## +3%-strained nickel (111) surface with adsorbed O atoms
the mean of r2SCAN and BEEF-vdW results
O adsorption energy at 1/4 ML coverage: -2.52 eV
differential O adsorption energy from 1/4 to 1/2 ML: -1.68 eV
adsorption energy of oxygen on increasing the coverage from 1/2 to 1 ML: -0.244 eV
Δφ(θ = 1/4 ML): 0.87 eV
ν(O–surface) at 1/4 ML coverage: 468 1/cm
ΔE_swap of the top two layers with O adsorbed: 0.00 eV atom⁻¹

## oxygen on Sr(111) at +0.5% strain
PET-MAD (a learned potential) results
O adsorption energy at 1/4 ML coverage: -6.63 eV
differential O adsorption energy from 1/4 to 1/2 ML: -6.37 eV
adsorption energy of oxygen on increasing the coverage from 1/2 to 1 ML: -5.95 eV
ν(O–surface) at 1/4 ML coverage: 233 1/cm

## O/Ru(0001)
PET-MAD (a learned potential) results
O adsorption energy at 1/4 ML coverage: -3.64 eV
differential O adsorption energy from 1/4 to 1/2 ML: -3.40 eV
adsorption energy of oxygen on increasing the coverage from 1/2 to 1 ML: -2.39 eV
ν(O–surface) at 1/4 ML coverage: 509 1/cm

## O* on the Sc(0001)-supported Hf monolayer
the mean of r2SCAN and BEEF-vdW results
O adsorption energy at 1/4 ML coverage: -6.61 eV
Δφ(θ = 1/4 ML): -0.19 eV
ν(O–surface) at 1/4 ML coverage: 401 1/cm
ΔE_swap of the top two layers with O adsorbed: -0.48 eV atom⁻¹

## -1%-strained silver (111) surface with adsorbed O atoms
the mean of r2SCAN and BEEF-vdW results
O adsorption energy at 1/4 ML coverage: -0.293 eV
Δφ(θ = 1/4 ML): 1.25 eV
ΔE_swap of the top two layers with O adsorbed: 0.00 eV atom⁻¹

## oxygen on a monolayer of Mg on Hf(0001) at -2.5% strain
PET-MAD (a learned potential) results
O adsorption energy at 1/4 ML coverage: -5.31 eV
differential O adsorption energy from 1/4 to 1/2 ML: -6.24 eV
adsorption energy of oxygen on increasing the coverage from 1/2 to 1 ML: -5.34 eV
ν(O–surface) at 1/4 ML coverage: 311 1/cm

## atomic oxygen on the Pt monolayer supported on Au(111) at a strain of -3%
PET-MAD (a learned potential) results
O adsorption energy at 1/4 ML coverage: -2.22 eV
differential O adsorption energy from 1/4 to 1/2 ML: -1.42 eV
adsorption energy of oxygen on increasing the coverage from 1/2 to 1 ML: -0.107 eV
ν(O–surface) at 1/4 ML coverage: 423 1/cm

## oxygen on a monolayer of Mo on Pd(111) at +1.5% strain
BEEF-vdW (Quantum ESPRESSO) results
O adsorption energy at 1/4 ML coverage: -4.25 eV
differential O adsorption energy from 1/4 to 1/2 ML: -4.19 eV
adsorption energy of oxygen on increasing the coverage from 1/2 to 1 ML: -3.72 eV
Δφ(θ = 1/4 ML): -0.16 eV
ν(O–surface) at 1/4 ML coverage: 463 1/cm

## atomic oxygen on the Co monolayer supported on Cu(111) at a strain of +3%
the mean of r2SCAN and BEEF-vdW results
O adsorption energy at 1/4 ML coverage: -3.21 eV
differential O adsorption energy from 1/4 to 1/2 ML: -2.18 eV
adsorption energy of oxygen on increasing the coverage from 1/2 to 1 ML: -1.89 eV
Δφ(θ = 1/4 ML): 0.14 eV
ν(O–surface) at 1/4 ML coverage: 427 1/cm
ΔE_swap of the top two layers with O adsorbed: 0.58 eV atom⁻¹

## O* on the Cu(111)-supported Ni monolayer
HSE06 (VASP) results
O adsorption energy at 1/4 ML coverage: -2.41 eV
differential O adsorption energy from 1/4 to 1/2 ML: -1.57 eV
adsorption energy of oxygen on increasing the coverage from 1/2 to 1 ML: 0.511 eV
Δφ(θ = 1/4 ML): 0.63 eV

## oxygen on a monolayer of Al on Ag on Al(111)
PET-MAD (a learned potential) results
O adsorption energy at 1/4 ML coverage: -5.33 eV
differential O adsorption energy from 1/4 to 1/2 ML: -5.78 eV
adsorption energy of oxygen on increasing the coverage from 1/2 to 1 ML: -6.41 eV
ν(O–surface) at 1/4 ML coverage: 404 1/cm

## oxygen on a monolayer of Os on Pt on Ag(111)
BEEF-vdW (Quantum ESPRESSO) results
O adsorption energy at 1/4 ML coverage: -3.92 eV
differential O adsorption energy from 1/4 to 1/2 ML: -2.82 eV
adsorption energy of oxygen on increasing the coverage from 1/2 to 1 ML: -1.82 eV
Δφ(θ = 1/4 ML): -0.17 eV
ν(O–surface) at 1/4 ML coverage: 367 1/cm

## +3%-strained cobalt (0001) surface with adsorbed O atoms
BEEF-vdW (VASP) results
O adsorption energy at 1/4 ML coverage: -2.68 eV
differential O adsorption energy from 1/4 to 1/2 ML: -1.87 eV
adsorption energy of oxygen on increasing the coverage from 1/2 to 1 ML: -1.06 eV
ν(O–surface) at 1/4 ML coverage: 450 1/cm

## oxygen on Mo(110) at +1% strain
r2SCAN (VASP, four layers) results
O adsorption energy at 1/4 ML coverage: -4.46 eV
differential O adsorption energy from 1/4 to 1/2 ML: -4.18 eV
Δφ(θ = 1/4 ML): -0.03 eV

## O adsorbed on an Al/Ru/Al(111) sandwich structure strained by -4.8%
PET-MAD (a learned potential) results
O adsorption energy at 1/4 ML coverage: -5.31 eV
differential O adsorption energy from 1/4 to 1/2 ML: -5.30 eV
adsorption energy of oxygen on increasing the coverage from 1/2 to 1 ML: -5.82 eV
ν(O–surface) at 1/4 ML coverage: 442 1/cm

## O* on the Ag(111)-supported Os monolayer
BEEF-vdW (Quantum ESPRESSO) results
O adsorption energy at 1/4 ML coverage: -4.17 eV
differential O adsorption energy from 1/4 to 1/2 ML: -3.41 eV
adsorption energy of oxygen on increasing the coverage from 1/2 to 1 ML: -2.02 eV
Δφ(θ = 1/4 ML): -0.29 eV
ν(O–surface) at 1/4 ML coverage: 316 1/cm

## O/Sc(0001)
r2SCAN (VASP, four layers) results
O adsorption energy at 1/4 ML coverage: -6.77 eV
differential O adsorption energy from 1/4 to 1/2 ML: -6.71 eV
adsorption energy of oxygen on increasing the coverage from 1/2 to 1 ML: -6.64 eV
Δφ(θ = 1/4 ML): -0.03 eV

## oxygen on a monolayer of Al on Cd(0001)
the mean of r2SCAN and BEEF-vdW results
O adsorption energy at 1/4 ML coverage: -4.34 eV
ν(O–surface) at 1/4 ML coverage: 335 1/cm
ΔE_swap of the top two layers with O adsorbed: 1.5 eV atom⁻¹

## oxygen on a monolayer of Al on Mo(110) at -4.8% strain
PET-MAD (a learned potential) results
O adsorption energy at 1/4 ML coverage: -5.04 eV
differential O adsorption energy from 1/4 to 1/2 ML: -4.91 eV
adsorption energy of oxygen on increasing the coverage from 1/2 to 1 ML: -5.83 eV
ν(O–surface) at 1/4 ML coverage: 401 1/cm

## O adsorbed on a Pt/Ag/Pt(111) sandwich structure strained by +3.5%
r2SCAN (VASP, four layers) results
O adsorption energy at 1/4 ML coverage: -1.70 eV
Δφ(θ = 1/4 ML): -0.22 eV
ν(O–surface) at 1/4 ML coverage: 417 1/cm

## chemisorbed O on 1 ML of Re on Os-covered Pt(111)
PET-MAD (a learned potential) results
O adsorption energy at 1/4 ML coverage: -4.55 eV
differential O adsorption energy from 1/4 to 1/2 ML: -4.54 eV
adsorption energy of oxygen on increasing the coverage from 1/2 to 1 ML: -3.91 eV
ν(O–surface) at 1/4 ML coverage: 514 1/cm

## atomic oxygen on the Re monolayer supported on W(110) at a strain of -1.05%
the mean of r2SCAN and BEEF-vdW results
O adsorption energy at 1/4 ML coverage: -3.37 eV
differential O adsorption energy from 1/4 to 1/2 ML: -3.17 eV
adsorption energy of oxygen on increasing the coverage from 1/2 to 1 ML: -2.61 eV
Δφ(θ = 1/4 ML): 0.21 eV
ν(O–surface) at 1/4 ML coverage: 515 1/cm
ΔE_swap of the top two layers with O adsorbed: -0.12 eV atom⁻¹

## +0.8%-strained rhodium (111) surface with adsorbed O atoms
PET-MAD (a learned potential) results
O adsorption energy at 1/4 ML coverage: -3.01 eV
differential O adsorption energy from 1/4 to 1/2 ML: -2.47 eV
adsorption energy of oxygen on increasing the coverage from 1/2 to 1 ML: -1.43 eV
ν(O–surface) at 1/4 ML coverage: 506 1/cm

## atomic oxygen on the Fe monolayer supported on Ni(111) at a strain of +4.8%
PET-MAD (a learned potential) results
O adsorption energy at 1/4 ML coverage: -4.88 eV
differential O adsorption energy from 1/4 to 1/2 ML: -4.32 eV
adsorption energy of oxygen on increasing the coverage from 1/2 to 1 ML: -3.41 eV
ν(O–surface) at 1/4 ML coverage: 511 1/cm